DFT results

At the r2SCAN+rVV10 shifted to the HSE06 gap level, trigonal KLiICl (No. 156) shows a refractive index at long wavelengths of 1.66, an electronic permittivity of 2.77, a refractive index at 589 nm of 1.69, a birefringence at long wavelengths of 0.031, a birefringence at 589 nm of 0.036 and a Abbe number of 33.

According to r2SCAN+rVV10 shifted to the HSE06 gap, cubic Fr2PuI6 (No. 225) has a refractive index at long wavelengths of 2.18, an electronic permittivity of 4.77, a refractive index at 589 nm of 1.98, an onset of direct absorption at 1 per μm of 1.40 eV, a calculated onset above band gap of 0.14 eV and an onset of direct absorption at 10 per μm of 1.69 eV.

At the r2SCAN+U shifted to the HSE06 gap level, monoclinic CaBiNiO5 (No. 14) shows a refractive index at long wavelengths of 2.06, an electronic permittivity of 4.26, a refractive index at 589 nm of 2.19, a birefringence at long wavelengths of 0.156, a birefringence at 589 nm of 0.202 and an onset of direct absorption at 1 per μm of 2.63 eV.

According to r2SCAN shifted to the HSE06 gap, trigonal Ba3Pb2ThO9 (No. 164) has a refractive index at long wavelengths of 2.15, an electronic permittivity of 4.61, a refractive index at 589 nm of 2.26, a birefringence at long wavelengths of 0.005, a birefringence at 589 nm of 0.027 and an onset of direct absorption at 1 per μm of 2.70 eV.

According to r2SCAN shifted to the HSE06 gap, CeNpO2Te (I4mm) has a refractive index at long wavelengths of 2.49, an electronic permittivity of 6.22, a refractive index at 589 nm of 2.68, a birefringence at long wavelengths of 0.077, a birefringence at 589 nm of 0.070 and an onset of direct absorption at 1 per μm of 2.40 eV.

At the r2SCAN+rVV10 shifted to the HSE06 gap level, Cs2AgPuBr6 (P-3m1) shows a refractive index at long wavelengths of 1.78, an electronic permittivity of 3.19, a refractive index at 589 nm of 1.81, a birefringence at long wavelengths of 0.021, a birefringence at 589 nm of 0.024 and a Abbe number of 37.

At the r2SCAN+U+rVV10 shifted to the HSE06 gap level, monoclinic CrXeF6 (No. 14) shows a refractive index at long wavelengths of 1.65, an electronic permittivity of 2.73, a refractive index at 589 nm of 1.68, a birefringence at long wavelengths of 0.363, a birefringence at 589 nm of 0.392 and a Abbe number of 31.

At the r2SCAN shifted to the HSE06 gap level, tetragonal Ac2Be2SiO7 (No. 113) shows a refractive index at long wavelengths of 1.81, an electronic permittivity of 3.28, a refractive index at 589 nm of 1.83, a birefringence at long wavelengths of 0.021, a birefringence at 589 nm of 0.022 and a Abbe number of 64.